{"compound": "S substituting for Si on the film side of the a-Ti0.62(Si,Ge)0.38/Si0.5Ge0.5 contact (site 4, coordinated to 6 Ti, 2 Ge and 2 Si, sample 4)", "method": "PET-MAD (a learned potential, unrelaxed)", "dopant segregation energy referenced to the bulk [eV]": -1.29}
{"compound": "In_Ge substitutional defect with 5 Ti, 1 Ge and 2 Si neighbours in the a-Ti0.50(Si,Ge)0.50 contact layer on Si0.5Ge0.5 (site 9 of sample 4)", "method": "PET-MAD (a learned potential, unrelaxed)", "dopant segregation energy referenced to the bulk [eV]": 0.104}
{"compound": "As for Si in plane 5 (site 1, with 4 Si as neighbours) at a contact of amorphous Ti0.50Si0.50 on Si, wide sample 1", "method": "r2SCAN (VASP, relaxed)", "dopant segregation energy referenced to the bulk [eV]": -0.291, "change in n-type Schottky barrier height [eV]": -0.361, "dopant-induced volume change ΔV [Å³]": -0.195}
{"compound": "As for Si in the film (site 1, with 3 Ti and 3 Ge as neighbours) at a contact of amorphous Ti0.33(Si,Ge)0.67 on Si0.5Ge0.5, sample 4", "method": "PET-MAD (a learned potential, unrelaxed)", "dopant segregation energy referenced to the bulk [eV]": -0.265}
{"compound": "C substituting for Si on the film side of the a-Ti0.50(Si,Ge)0.50/Si0.5Ge0.5 contact (site 6, coordinated to 4 Ti, 1 Ge and 1 Si, sample 12)", "method": "r2SCAN (VASP, relaxed)", "dopant segregation energy referenced to the bulk [eV]": -0.725, "change in n-type Schottky barrier height [eV]": -0.0461, "dopant-induced volume change ΔV [Å³]": -11.6}
{"compound": "tin incorporated in the film on the silicon site surrounded by 8 titanium and 1 silicon atoms (site 10) in sample 1 of silicon contacted with amorphous Ti0.62Si0.38", "method": "PET-MAD (a learned potential, unrelaxed)", "dopant segregation energy referenced to the bulk [eV]": -0.185}
{"compound": "B dopant occupying Si site 1 in plane 1 of an amorphous Ti0.50Si0.50 contact to Si (3 Ti and 3 Si nearest neighbors, sample 7)", "method": "PET-MAD (a learned potential, unrelaxed)", "dopant segregation energy referenced to the bulk [eV]": -0.224}
{"compound": "substitutional C on Si site 4 of plane 3, with 4 Si nearest neighbors, in sample 14 of an amorphous Ti0.50Si0.50 contact to Si", "method": "r2SCAN (VASP, relaxed)", "dopant segregation energy referenced to the bulk [eV]": -0.155, "change in n-type Schottky barrier height [eV]": 0.0853, "dopant-induced volume change ΔV [Å³]": -17.7}
{"compound": "substitutional Al on Si site 1 of plane 4, with 4 Si nearest neighbors, in sample 3 of an amorphous Mo0.33Si0.67 contact to Si", "method": "r2SCAN (VASP, relaxed)", "dopant segregation energy referenced to the bulk [eV]": 0.107, "change in n-type Schottky barrier height [eV]": 0.395, "dopant-induced volume change ΔV [Å³]": -0.0741}
{"compound": "substitutional Ga on Si site 1 of plane 5, with 4 Si nearest neighbors, in sample 1 of an amorphous Ti0.50Si0.50 contact to Si", "method": "r2SCAN (VASP, relaxed)", "dopant segregation energy referenced to the bulk [eV]": -0.556, "change in n-type Schottky barrier height [eV]": 0.823, "dopant-induced volume change ΔV [Å³]": 0.238}
{"compound": "Si0.5Ge0.5 contacted by amorphous Ti0.50(Si,Ge)0.50 with antimony substituted for germanium at site 5 of the film (adjacent to 2 Ti, 2 Ge and 2 Si, wide sample 9)", "method": "PET-MAD (a learned potential, unrelaxed)", "dopant segregation energy referenced to the bulk [eV]": -0.649}
{"compound": "Ga-for-Ge substitution at plane 5, site 3 (1 Ge + 3 Si coordination) in a-Ti0.33(Si,Ge)0.67-on-Si0.5Ge0.5 contact sample 4", "method": "r2SCAN (VASP, relaxed)", "dopant segregation energy referenced to the bulk [eV]": -0.283, "change in n-type Schottky barrier height [eV]": 0.949, "dopant-induced volume change ΔV [Å³]": 0.202}